Computed values

near-interface regular Zn–O bond, a-HfO2 on a-InGa3Zn2O8 (0.3 Å into the amorphous HfO2 from interface 1, total charge 0, reaction: Zn-O + H2 → Zn-H + H-O) was studied in r2SCAN+rVV10 (remark: one path at one site in one model; the bonds that change differ from those named; not checked against measurements), where its energy of the initial state relative to the neutral site alone and H2 in the gas equals 0.57 eV and its energy of the transition state relative to the neutral site alone and H2 in the gas equals 0.63 eV. Within r2SCAN, an O atom (bonded to 2 In, 1 Ga and 1 Zn; 3.27 Å from the defect) at an O vacancy (charge 0; the missing O was bonded to 1 Ga and 3 Zn; nearest metals Zn at 1.7 Å, Zn at 1.8 Å, Ga at 1.8 Å, Zn at 2.6 Å and In at 3.4 Å) in amorphous InGaZnO4 (remark: such values missed their lab check; a learned potential made the glass) is found to have a quadrupole coupling C_Q of ¹⁷O of 2.20 MHz and a field-gradient asymmetry η of 0.66. HfCp2Me2 adsorbed on bare Mo(110) (coverage 0.89 per nm², intact) was studied in r2SCAN+rVV10 (remark: partly dissociated, with a bond stretched by over 18%; at best metastable, as a reacted form is lower in r2SCAN+rVV10), where its shortest bond from adsorbate Hf to surface Mo equals 2.76 Å, its shortest bond from adsorbate C to surface Mo equals 2.29 Å, its shortest bond from adsorbate H to surface Mo equals 2.01 Å, its largest change in Hf-C bond length on adsorption equals 1.636 Å, its largest change in C-C bond length on adsorption equals 0.079 Å and its largest change in C-H bond length on adsorption equals 0.074 Å. the gas-phase dissociation FeOF → FeO + F was studied in CCSD(T)//ωB97X-D3(BJ) (remark: not checked against measurements; some of this molecule's thresholds have a large triples correction; a ground state's spin is unsure), where its bond dissociation energy at 0 K equals 5.26 eV. wz-GaN:Be,Ge with 8.33% Be and 8.33% Ge as percentages of all cation sites (stress-free, one quasi-random Ga40Be4Ge4N48 cell) was studied in LDA (remark: not checked against measurements), where its lattice constant a equals 3.122 Å and its lattice constant c equals 5.090 Å. Within r2SCAN ΔSCF on r2SCAN+rVV10 geometries, a C atom (in C4H10AlO; bonded to 3 H and C; one of 2 alike) of reacted AlMe2(OiPr) (split into C4H10AlFO (with F from the slab, on F) and CH3 (on Si)) on β-Si3N4(0001) with 6.0 F and 6.0 NH per nm² (coverage 0.67 per nm²) (remark: its lab check passed, but had no case like this; other products may be lower) is found to have a core-level C 1s binding energy (from the vacuum level of the adsorbate-free surface, calibrated to one measured line) of 289.46 eV. Within r2SCAN+rVV10, an Au adatom on Pt(111) (remark: this method missed its lab check on barriers; the program warned about an electronic state) is found to have a hopping diffusion barrier in the easiest direction of 0.215 eV. Within r2SCAN+rVV10, the ligand transfer F* + Si(CH3)4 → CH3* + SiF(CH3)3, which hands CH3 to a top Ga atom (originally bonded to 3 F and 2 O) on fluorinated β-phase Ga2O3(010) with 11.6 F per square nanometre (1.37 nm² cell) (remark: not checked against measurements; the surface is metastable, as it has a lower form) is found to have an adsorption energy before reaction (negative if bound) of -0.84 eV, a reaction energy (from the separated reactants to the adsorbed products, before desorption) of -1.50 eV and a reaction energy (from the separated reactants to the separated products, in the surface's lowest form found) of -0.64 eV. Within r2SCAN+rVV10, AlMe2Cl adsorbed on α-cristobalite SiO2(101) with 4.9 Cl per nm² (coverage 0.61 per nm², intact) (remark: not checked against measurements; at best metastable, as a reacted form is lower in r2SCAN+rVV10) is found to have an adsorption energy (against half a free [AlMe2Cl]2 molecule) of 0.23 eV. The reaction NH3(g) → NH2* + H* (dissociative adsorption) at two bonded surface atoms (bare Ge and bare Ge) on otherwise H-saturated Ge(110) (1.36 nm² cell) was studied in HSE06-D3(BJ)//r2SCAN+rVV10 with a CCSD(T) cluster correction (remark: not checked against measurements), where its adsorption energy before reaction (negative if bound) equals -1.20 eV and its reaction energy (from the separated reactants to the product) equals -1.24 eV. B(Si)-Te(Si) in diamond cubic Si (charge +1, atom: B with 3 Si at 2.08 Å and 1 Te at 2.40 Å, part of the defect) was studied in HSE06 ΔSCF on r2SCAN geometries (remark: such values missed their lab check, which had only other elements; one k-point can split like atoms by about 0.3 eV), where its core-level B 1s binding-energy shift (relative to B on Si's site at charge -1) equals 1.59 eV. Within r2SCAN+rVV10, a substrate-free HfO2 film with a thickness of 8 cation layers, cut parallel to the (011) plane of the polar Pca21 crystal (polar axis c, with 3 × (O replaced by NH) on each face per 37 Å² cell) (remark: not checked against measurements) is found to have a spacing between cation layers 7 and 8 (counted from the polarization's positive face) of 1.580 Å. Within RPBE, diffusion of Cr along the Σ9 (221)[1-10] symmetric tilt grain boundary of fcc Au (remark: the same calculation in r2SCAN missed its lab check; may depend on the cell's width) is found to have a migration barrier of the Cr interstitial or interstitialcy (along [1-10]) of 0.55 eV and a migration barrier of the Cr interstitial or interstitialcy (along [11-4]) of 0.55 eV. Within transition-state theory on rev-vdW-DF2//r2SCAN+rVV10 (no better than guessing on published processes), the initial uptake of bis(ethylcyclopentadienyl)ruthenium after the inhibitor acetylacetone (enol) (100 Pa; a layer with a one-molecule gap in each cell wherever it stays) on Cu2O(100) with 5.6 bridging OH per nm² (a model of copper's native oxide) versus methylated amorphous SiO2 (a model of SiOCH), with 2.8 Si-CH3 and 1.4 OH per nm² (precursor at 10 Pa) (remark: this method missed its lab check on sticking probabilities; first steps on ideal surfaces, not a film's selectivity; one patch of a glass that a learned potential made; the limits are for a further step that takes 1 s or no time; the slab may have a lower form; this approach missed its lab check on selectivity; uptake on SiOCH may be too high; uptake on oxidised Cu may be too low) is found to have a lower limit of log10 of the uptake rate on oxidised Cu over that on SiOCH (150 °C) of 5.4 and a upper limit of log10 of the uptake rate on oxidised Cu over that on SiOCH (150 °C) of 8.3. an isolated C⁰–N⁰ atom pair (lowest electronic state found, head-on collision, by centre-of-mass energy) was studied in scalar-relativistic ωB97M-V (remark: not checked against measurements), where its distance of closest approach (at 1 eV) equals 0.879 Å, its distance of closest approach (at 3 eV) equals 0.857 Å, its distance of closest approach (at 10 eV) equals 0.799 Å, its distance of closest approach (at 30 eV) equals 0.701 Å, its distance of closest approach (at 100 eV) equals 0.542 Å and its distance of closest approach (at 300 eV) equals 0.3578 Å. Cu substituting for Ni at the (101) twin boundary in MnP-type NiSi (one solute atom per 1.01 nm²) was studied in RPBE (remark: not checked against measurements; the fracture surfaces are metastable), where its Rice-Wang change in the work of separation per solute atom (negative if embrittling) (solute at its most stable site on either fracture surface) equals -0.46 eV. B-substituted wurtzite AlN (8.33% of all cation sites) with neighboring c-plane cation layers filled one by one (stress-free, Al44B4N48 cell) was studied in r2SCAN+rVV10 (remark: this method missed its lab check), where its optical permittivity perpendicular to c equals 4.28 and its optical permittivity along c equals 4.43. Within r2SCAN, nitrogen interstitial at the Σ5 (310)[001] symmetric tilt GB in NiAl (CsCl structure type) (most stable interstitial site, one solute atom per 0.78 nm²) (remark: not checked against measurements) is found to have a segregation energy from an interstitial site in bulk NiAl (negative if bound) of -1.37 eV. Within LDA, yttrium-doped monoclinic ZrO2, S.G. P21/c, 6.25% cation-site doping, O-site vacancies 1.56% compensating and 1.56% uncompensated (stress-free, one quasi-random Zr30Y2O62 cell) (remark: not checked against measurements) is found to have a shortest edge of the pseudocubic cell of 5.119 Å, a middle edge of the pseudocubic cell of 5.178 Å and a longest edge of the pseudocubic cell of 5.264 Å. Within r2SCAN+rVV10//rev-vdW-DF2, *CH3N → *CH3 + *N on the Al/Rh-terminated RhAl(110) facet (remark: the same calculation in rev-vdW-DF2 missed its lab check) is found to have an activation barrier from the adsorbed reactant of 1.99 eV. [Ru(NH3)5(OH)]+ (solvent: water) (octahedral, singlet) was studied in ωB97M-V/SMD//B3LYP-D4 with no outer waters, where its HOMO energy equals -6.770 eV, its LUMO energy (may be a diffuse state) equals 0.725 eV, its continuum solvation energy equals -316.0 kJ/mol and its dipole moment (about the center of mass) equals 11.28 D. The reaction H2 → H* + H* on pristine Ru(0001) (1.01 nm² cell, gas at 10 Pa) was studied in transition-state theory on rev-vdW-DF2//r2SCAN+rVV10 (remark: r2SCAN+rVV10 missed its lab check on barriers), where its log10 of the reverse rate constant in s⁻¹ (250 °C) equals 7.7 and its log10 of the reaction probability per collision (250 °C) equals 0.0. The reaction [C5HF6O2]* + HfCp(NMe2)3 → NMe2* + [C5HF6O2]Hf(C5H5)(NMe2)2* (HfCp(NMe2)3 = (cyclopentadienyl)tris(dimethylamido)hafnium) at a full inhibitor layer of hexafluoroacetylacetone (enol) (bound by Hhfac → C5HO2F6* + ½ H2; 2.7 per nm²) on pristine Cu(111) (1.48 nm² cell, gas at 10 Pa) was studied in transition-state theory on rev-vdW-DF2//r2SCAN+rVV10 (remark: not checked against measurements; from a constrained structure, not a true saddle; the final products' energy is unknown; with estimated vibrations), where its log10 of the net rate per site in s⁻¹, ignoring competing reactions (150 °C) equals -23.3, its log10 of the net rate per site in s⁻¹, ignoring competing reactions (250 °C) equals -19.3 and its log10 of the net rate per site in s⁻¹, ignoring competing reactions (350 °C) equals -16.6. Within B2GP-PLYP-D3(BJ)//ωB97X-D3(BJ), the dipolar dissociation (DD) channel e⁻ + CHFBrI → F⁻ + [CHBrI]⁺ + e⁻ (gas phase) (remark: not checked against measurements) is found to have a thermochemical threshold energy at 0 K of 8.92 eV. the gas-phase dissociation Ti(C5Me5)(OMe) → Ti(OMe) + C5Me5 was studied in ωB97M-V//ωB97X-D3(BJ) (remark: not checked against measurements; a ground state's spin is unsure), where its bond dissociation energy at 0 K equals 4.32 eV. the elementary step SiHCl3* → SiCl3* + H* on the Si termination of tetragonal MoSi2(112) at 16.9 nm⁻² F precoverage (1.24 nm² cell) was studied in RPBE//rev-vdW-DF2 (remark: the surface itself rearranges; the layer rearranges into a higher form than its reference, and a lower one may exist; may include a further rebuilding of the surface; further bonds break past the saddle; the reactant is unbound in this method, so this means little), where its activation barrier from the adsorbed reactant equals 4.16 eV. The point defect Rh(Al) in alpha-Al2O3 (R-3c, rhombohedral) (charge 0, atom: O with 3 Al at 1.85 to 2.01 Å and 1 Rh at 2.02 Å, 2.0 Å from the defect) was studied in HSE06 ΔSCF on r2SCAN geometries (remark: such values missed their lab check), where its core-level O 1s binding-energy shift (relative to the perfect crystal) equals 0.14 eV. Ru adatom on free-standing h-BN monolayer containing a four-atom nanopore (one N and its three nearest neighbours) with O in place of its 6 rim atoms (where it lands) was studied in r2SCAN+rVV10 (remark: this method missed its lab check), where its distance from the sheet's mid-plane equals 1.85 Å. Within r2SCAN-D4//ωB97X-D3(BJ), the gas-phase dissociative ionization e⁻ + BMe(OiPr) → BMe⁺ + OiPr + 2 e⁻ (remark: not checked against measurements) is found to have a thermochemical threshold energy at 0 K of 13.32 eV. The point defect V(Hf) in HfSi2 (Cmcm, orthorhombic) was studied in PBEsol + transition-state theory with r2SCAN vibrations (remark: the same calculation in r2SCAN missed its lab check on diffusion in compounds; a lower path may exist), where its log10 of the defect's own diffusion coefficient in cm²/s at 300 °C (along b) equals -54.5. Within TASK on r2SCAN geometries, InP (F-43m) with Se on 6.25% of the P sites (1.2×10²¹ cm⁻³) (periodic array of neutral dopants, at the undoped r2SCAN+rVV10 lattice, no spin-orbit coupling) (remark: the same calculation in HSE06 missed its lab check) is found to have a calculated change in the band gap on doping (between the host-like band edges) of -0.056 eV. Within HSE06//r2SCAN+rVV10, the removal of one surface atom as SiH(g) on 4H-SiC(0001), with one H on each top Si atom, after adsorbing 24.4 O per nm² (0.98 nm² cell) (remark: not checked against measurements; a rebuilt layer, which a real surface needn't reach; an upper bound; on the hexagonally stacked one of this polytype's two terraces) is found to have a removal energy (at the easiest site found, with any ligands taken from the surface) of 10.61 eV.